Calculated properties

Calculations on chalcopyrite CuGaTe$_2$ (+1.5% uniaxial strain along [001]) with DFT-PBE yield a mean transverse strain of -0.510 %.